Computed values

Task: estimate the r2SCAN+rVV10 result for SiH3(NMe2) adsorbed on AlN(0001), with three F for every four top Al atoms (molecular adsorbate, areal density 1.00 nm⁻²) (remark: the slab has an unscreened polarization field; a bond of the surface opens).
Answer: E_def(surface) 1.55 eV, energy cost of distorting the adsorbate from its free geometry to its adsorbed geometry 0.63 eV, adsorbate-surface interaction energy E_int at the adsorbed geometry -4.38 eV and Ec^nl contribution to E_ads -0.45 eV

Q: What does HSE06 give for a nearest-neighbor Au_Si–S_Si pair in diamond cubic Si (Fd-3m) (net magnetization 2 μB (q = +1), 1 μB (q = 0)) (remark: the spin is unsure; from an extrapolated curve; such barriers missed their lab check, and real ones can be far lower)?
A: The classical electron capture barrier at charge +1 from the configuration coordinate diagram is 0.43 eV and the classical thermal barrier for hole capture from the 1D configuration-coordinate model, starting charge state 0 is 0.19 eV.

Q: What does RPBE on r2SCAN geometries give for Pd on Ta's site in TaN (P-6m2) (remark: not checked against measurements)?
A: The Pd impurity formation energy, referenced to bulk Pd and bulk Ta is 3.69 eV.

Task: estimate the HSE06-D3(BJ)//r2SCAN+rVV10 result for the reaction GeH3* + H* → GeH2* + H2(g) (elimination from an adsorbed fragment; the group's H leaves with the other site's H) at the two atoms of one dimer (Ge-GeH3 and Ge-H) on otherwise H-saturated Si(001)(2×1) (lateral cell area of 2.36 nm²) (remark: not checked against measurements; the path's product lies well above the lowest).
Answer: reverse reaction barrier relative to the adsorbed product state 0.05 eV

Task: estimate the DD-PBE0 on HSE06 geometries result for a nearest-neighbor Mn_Ga–Be_i pair in hexagonal GaN (charge +1, spin 5/2, about Cs symmetry, nucleus: Ga with 4 N at 1.91 to 1.96 Å, 3.18 Å from the atom with the most spin, mean of 2 alike) (remark: the isotropic part lacks core polarization).
Answer: A_iso(⁶⁹Ga) 9.61 MHz and anisotropic part (A∥ − a_iso)/2 of the ⁶⁹Ga hyperfine interaction 0.84 MHz

Task: estimate the r2SCAN-D4/SMD//B3LYP-D4 result for aqueous H2O2/HF oxidation of the edge Si(OH)2-Si bond on an H-terminated Si10 cage representing Si(100) (3 additional explicit water molecules, 1 M preassociated etchant, stepwise oxidation) (remark: this method missed its lab check).
Answer: activation free energy at 25 °C (largest rise from the reactants or any earlier minimum) 57.7 kJ mol⁻¹ and log10(k_Eyring/s⁻¹) per bond at 25 °C with 1 mol/L pre-associated etchant 2.7

Q: What does HSE06//r2SCAN+rVV10 give for a single Al adatom on monolayer h-BN under 3% of biaxial tension (remark: the same calculation in r2SCAN+rVV10 missed its lab check on barriers)?
A: The hopping diffusion barrier E_hop along the lowest-barrier direction is 0.029 eV.

Task: estimate the r2SCAN on r2SCAN+rVV10 geometries result for the reaction Si-C + CH3OH → Si-OCH3 + H-C of one molecule with one Si-C bond in Si40O40N18C10H14 model of amorphous SiOCN with 11 at.% hydrogen (for one 1.88 Å bond taken as typical, with C (coordinated to 2 H and 2 Si, at 106°, 106° and 129° to the bond) displaced from the attacked Si (coordinated to 2 O, 1 N and 1 C)) (remark: barely checked against measurements; the glass is a bond-switching model; probably about 0.2 eV too low, to judge by coupled cluster on molecules).
Answer: ETS (vs. free gas + empty glass) 2.28 eV and activation energy relative to the molecule's lowest-energy state next to the bond 1.88 eV

Task: estimate the r2SCAN with semicore states result for an O atom (bonded to 3 Ga at 1.86 to 1.88 Å) in a-Ga-Zn-O (cation ratio Ga:Zn = 5:1) (undefected host, quenched structure no. 3) (remark: such values missed their lab check; a learned potential made the glass).
Answer: nuclear quadrupole coupling constant C_Q of ¹⁷O 5.16 MHz

Q: What does HSE06 give for interstitial carbon near the interface of nitridated SiO2 on 4H-polytype SiC(11-20) (2.3 Å into the 4H-SiC from interface 2, bonded to 1 C + 1 N + 1 Si at charge +2, bonded to 4 Si at charge -1) (remark: one site in one model; the defect moves or rebonds away from this site)?
A: The net magnetic moment (spin only) in charge state 0 is 0.00 Bohr magnetons, the length of the shortest bond formed by the C atom, with Si, charge state 0 is 1.856 angstrom and the IAO partial charge on C (charge state 0) is -1.10 e.

Q: What does r2SCAN-D4//ωB97X-D3(BJ) give for the gas-phase dissociative electron attachment e⁻ + TeMe(NEt2) → Te(NEt2)⁻ + CH3 (remark: not checked against measurements)?
A: The 0 K thermochemical limit for the reaction is 0.23 eV.

Q: What does PBE0-D3(BJ)/SMD//B3LYP-D4 give for the formation of H2O and SiF2(OH)(OGeH3) from H2O2 and SiF2(OH)(GeH3) in aqueous solution (purely implicit solvation in pure water, undissociated molecules at 1 M) (remark: checked against only a few measurements)?
A: The ΔG at 25 °C is -452.7 kJ mol⁻¹.

Q: What does r²SCAN give for (111) cleavage through a layer of substitutional Te on Rh sites in Rh (Fm-3m) (tellurium sheet concentration 4.0/nm², equivalent to 1 in every 4 primitive planar cells, neutral supercell, split at an interlayer distance of 2.19 Å) (remark: not checked against measurements)?
A: The ideal work of separation to form two relaxed surfaces is 3.26 J/m2.

Task: estimate the r2SCAN+rVV10 result for the reaction O-InMe2* + MeOH → O-InMe(OMe)* + CH4 (co-reactant's ligand exchange; following O-H* + InMe3 → O-InMe2* + CH4; the grafted In is bonded to one O and one OH of the surface) on α-cristobalite SiO2(101) with 4.9 single silanols per nm² (1.63 nm² cell).
Answer: zero-point energy correction to the activation barrier from the adsorbed state -0.12 eV, zero-point vibrational energy (ZPVE) correction to the transition state energy with respect to the isolated reactants -0.10 eV, zero-point vibrational energy (ZPVE) correction to the adsorption energy prior to reaction 0.02 eV and zero-point energy correction to the reaction energy (separated reactants to separated products) -0.06 eV

Q: What does r2SCAN+rVV10 give for the etch step NF3(g) → F (on 2 Zr) + NF2 (near the surface, with no covalent bond to it) (NF3 breaking its N-F bond) on bare m-ZrO2(001) surface (A = 1.07 nm² per surface cell) (remark: the surface is metastable, as it has a lower form)?
A: The zero-point correction to the activation barrier from the adsorbed state is -0.03 eV, the ΔZPE‡ (separated reactants → TS) is -0.01 eV, the zero-point energy contribution to the adsorption energy prior to reaction is 0.02 eV and the zero-point vibrational energy correction to the reaction energy, separated reactants to product is -0.03 eV.

Q: What does HSE06 give for a nearest-neighbor N_O–Va_Y pair in C-type Y2O3 (charge +1, spin 1/2, on the Y site with 6 O at a mean 2.28 Å, about C1 symmetry, nucleus: Y with 6 O at 2.22 to 2.44 Å and 1 N at 2.94 Å, 2.94 Å from the atom with the most spin) (remark: the isotropic part lacks core polarization)?
A: The isotropic hyperfine constant a of yttrium-89 is 1.60 MHz and the axial component b of the ⁸⁹Y hyperfine tensor (where A∥ = a + 2b) is -0.32 MHz.